Simulation summary

α-cristobalite SiO2(101) with 4.9 single silanols per nm², Al atom (bonded to 3 I, and to O of the surface) of intact adsorbed AlI3, coverage 0.61 per nm² by r2SCAN ΔSCF on r2SCAN+rVV10 geometries (remark: its lab check passed, but had no case like this; its calibration, in a metal, may not carry over) -> core-level Al 2p3/2 binding energy (from the vacuum level of the adsorbate-free surface, calibrated to one measured line) 80.88 eV
uncovered (111) face of aluminum, surface Al atom (bonded to 2 Al, and to 2 F and N of the adsorbate; 1.4 Å above the adsorbate-free surface's top heavy atom) beside reacted NF3 (split into N (on Al) and 3 × F (on Al)), coverage 0.91 per nm² by RPBE ΔSCF on r2SCAN+rVV10 geometries (remark: its lab check passed, but had no case like this; other products may be lower) -> core-level Al 2p3/2 binding energy (from the Fermi level, calibrated to one measured line) 73.74 eV, core-level Al 2p3/2 binding-energy shift (relative to the substrate's own line) 1.09 eV
bare AlN(10-10), surface Al atom (bonded to 3 N, and to C of the adsorbate; level with the adsorbate-free surface's top heavy atom) beside reacted AlEt3 (split into C4H10Al (on Al and N) and C2H5 (on Al)), coverage 1.08 per nm² by r2SCAN ΔSCF on r2SCAN+rVV10 geometries (remark: its lab check passed, but had no case like this; its calibration, in a metal, may not carry over; other products may be lower) -> core-level Al 2p3/2 binding energy (from the vacuum level of the adsorbate-free surface, calibrated to one measured line) 78.42 eV
β-Si₃N₄(0001) surface with 6.0 F and 6.0 NH per nm², Al atom (bonded to 3 C, and to F of the surface) of intact adsorbed AlEt3, coverage 0.67 per nm² by HSE06 ΔSCF on r2SCAN+rVV10 geometries (remark: its lab check passed, but had no case like this; its calibration, in a metal, may not carry over; at best metastable, as a reacted form is lower) -> core-level Al 2p3/2 binding energy (from the vacuum level of the adsorbate-free surface, calibrated to one measured line) 77.62 eV
Ge(100)-(2×1), with one SH and one H on each dimer, and every SH on the same side of the row, Al atom (in C2H6Al; bonded to 2 C, and to 2 S of the surface) of the adsorbed product of the step S-H* + AlMe3 → S-AlMe2* + CH4, coverage 0.78 per nm² by HSE06 ΔSCF on r2SCAN+rVV10 geometries (remark: its lab check passed, but had no case like this; its calibration, in a metal, may not carry over; the product may have lower forms) -> core-level Al 2p3/2 binding energy (from the vacuum level of the adsorbate-free surface, calibrated to one measured line) 77.76 eV
TaN(100) (cubic, clean, distorted), Al atom (bonded to O and 2 C, and to N of the surface) of intact adsorbed AlMe2(OiPr), coverage 0.65 per nm² by PBEsol ΔSCF on r2SCAN+rVV10 geometries (remark: its lab check passed, but had no case like this; the thin slab distorts; the surface is metastable, as it has a lower form; the slab is probably too thin, so it may be 0.4 eV off; its calibration, in a metal, may not carry over) -> core-level Al 2p3/2 binding energy (from the Fermi level, calibrated to one measured line) 73.88 eV